First-principles data

MoPt2-type WPt₂; EAM (force field); lowest Γ-point phonon frequency excluding acoustic modes (imaginary reported as negative): 64.55 1/cm